DFT results

With PET-OMat-S (machine-learned potential), we obtain for a neutral P vacancy (site 1 of 2) in In3Ga3P2Sb4 in P2 (24-atom cell, from the pure elements) a formation enthalpy of 1.63 eV. With PBE, we obtain for neutral antisite Sc on the Sn sublattice in ScLiSn in F-43m (24-atom host supercell, chemical potentials taken from the elemental phases) a formation enthalpy of 4.04 eV. Calculations on a neutral Cd vacancy in CdFeO2 in R-3m (28-atom cell, from the pure elements) with PBEsol (remark: doubtful: it includes the strain energy of another functional's geometry) yield a formation enthalpy of -0.33 eV. Calculations on a neutral Sn vacancy in SnPb3Se4 in Pm-3m (32-atom cell, from the pure elements) with PBEsol yield a formation enthalpy of 1.53 eV. Calculations on a neutral Si vacancy defect (site 1 of 9) in Si3C in P3m1 (C-rich limit, 36-atom supercell) with PBEsol yield a formation enthalpy of -0.79 eV. Calculations on neutral antisite In on the Sb sublattice in InSb in P3m1 (In-rich limit, 36-atom supercell) with PBE+D3(BJ) (remark: doubtful: it includes the strain energy of another functional's geometry) yield a formation enthalpy of 1.25 eV. With MACE-MPA-0 (machine-learned potential), we obtain for a neutral O interstitial in wurtzite AlAs in P63mc (36-atom cell, Al-rich) a formation enthalpy of -1.70 eV. Calculations on a neutral Zn vacancy defect in MnZnS2 in Cm (32-atom host supercell, chemical potentials taken from the elemental phases) with r2SCAN (remark: doubtful: it includes the strain energy of another functional's geometry) yield a formation enthalpy of 3.67 eV. With MACE-MPA-0+D3(BJ) (machine-learned potential), we obtain for a neutral Sb self-interstitial in Bi5SbSeTe5 in P3m1 (36-atom host supercell, chemical potentials taken from the elemental phases) a formation enthalpy of 1.79 eV. With PBE, we obtain for a neutral O vacancy defect (site 3 of 4) in ScInSi2O7 in C2 (33-atom host supercell, chemical potentials taken from the elemental phases) (remark: doubtful: it includes the strain energy of another functional's geometry) a formation enthalpy of 4.82 eV. Calculations on neutral antisite Al on the Se sublattice in Al2SeS in P-6m2 (32-atom host supercell, chemical potentials taken from the elemental phases) with LDA (remark: doubtful: it includes the strain energy of another functional's geometry) yield a formation enthalpy of 4.02 eV. Calculations on a neutral Sb vacancy defect in Y3Au3Sb4 in I-43d (40-atom host supercell, chemical potentials taken from the elemental phases) with PET-OMat-S+D3(BJ) (machine-learned potential) yield a formation enthalpy of 2.51 eV.